First-principles data

When AgY$_2$Ge in No. 11 is calculated with r2SCAN, the electrons per atom (filled shells, Ge 4p) is 3.4 and the band centre from the Fermi level (filled shells, Ge 4p) is -2.28 eV.
When VO$_2$ in No. 62 is calculated with r2SCAN+U, the electrons per atom (filled shells, V 3d) is 2.9, the band centre from the valence band top (filled shells, V 3d) is -3.52 eV, the electrons per atom (filled shells, O 2p) is 4.8 and the band centre from the valence band top (filled shells, O 2p) is -3.89 eV.
We ran r2SCAN on Fe$_8$W$_3$Ti in No. 156 and found that its electrons per atom (filled shells, Ti 3d) is 2.9, its band centre from the Fermi level (filled shells, Ti 3d) is -1.95 eV, its electrons per atom (filled shells, W 5d) is 5.1, its band centre from the Fermi level (filled shells, W 5d) is -2.52 eV, its electrons per atom (filled shells, Fe 3d) is 6.7 and its band centre from the Fermi level (filled shells, Fe 3d) is -2.75 eV.
When Al$_2$HfGe in No. 139 is calculated with r2SCAN, the electrons per atom (filled shells, Ge 4p) is 2.7 and the band centre from the Fermi level (filled shells, Ge 4p) is -4.26 eV.
When CsAuBr2Cl6 in P1, No. 1 is calculated with r2SCAN+rVV10, the electrons per atom (filled shells, Cl 3p) is 5.3 and the band centre from the valence band top (filled shells, Cl 3p) is -2.08 eV.
When C13H18O2S5 in C2/c is calculated with r2SCAN+rVV10, the electrons per atom (filled shells, C 2p) is 2.8, the band centre from the valence band top (filled shells, C 2p) is -5.22 eV, the electrons per atom (filled shells, H 1s) is 0.6, the band centre from the valence band top (filled shells, H 1s) is -5.01 eV, the electrons per atom (filled shells, O 2p) is 4.5 and the band centre from the valence band top (filled shells, O 2p) is -4.76 eV.
When Y$_3$La$_2$N$_4$ in No. 12 is calculated with r2SCAN, the electrons per atom (filled shells, N 2p) is 4.1 and the band centre from the Fermi level (filled shells, N 2p) is -3.17 eV.
When Fr2KMo3F12 in R-3m is calculated with r2SCAN+U, the electrons per atom (filled shells, K 3p) is 6.0, the band centre from the valence band top (filled shells, K 3p) is -12.01 eV, the electrons per atom (filled shells, Mo 4d) is 3.8, the band centre from the valence band top (filled shells, Mo 4d) is -2.87 eV, the electrons per atom (filled shells, F 2p) is 5.7 and the band centre from the valence band top (filled shells, F 2p) is -4.59 eV.
When BiRhBaAs in No. 129 is calculated with r2SCAN+rVV10, the electrons per atom (filled shells, Ba 5p) is 6.0, the band centre from the Fermi level (filled shells, Ba 5p) is -13.85 eV, the electrons per atom (filled shells, Rh 4d) is 8.4, the band centre from the Fermi level (filled shells, Rh 4d) is -3.03 eV, the electrons per atom (filled shells, Bi 6s) is 1.8 and the band centre from the Fermi level (filled shells, Bi 6s) is -10.71 eV.
When Pt$_2$Ca$_3$Sr$_4$ in No. 12 is calculated with r2SCAN, the electrons per atom (filled shells, Pt 5d) is 9.6 and the band centre from the Fermi level (filled shells, Pt 5d) is -2.92 eV.
We ran r2SCAN on CaPdGa2Al in Imm2 and found that its electrons per atom (filled shells, Pd 4d) is 9.4, its band centre from the Fermi level (filled shells, Pd 4d) is -3.63 eV, its electrons per atom (filled shells, Ga 4s) is 1.2, its band centre from the Fermi level (filled shells, Ga 4s) is -6.43 eV, its electrons per atom (filled shells, Ga 4p) is 2.4 and its band centre from the Fermi level (filled shells, Ga 4p) is -2.95 eV.
When Sc$_6$As$_2$Se$_3$S in No. 12 is calculated with r2SCAN, the electrons per atom (filled shells, Sc 3d) is 1.9, the band centre from the Fermi level (filled shells, Sc 3d) is -3.32 eV, the electrons per atom (filled shells, As 4s) is 1.6, the band centre from the Fermi level (filled shells, As 4s) is -11.77 eV, the electrons per atom (filled shells, As 4p) is 4.1 and the band centre from the Fermi level (filled shells, As 4p) is -3.58 eV.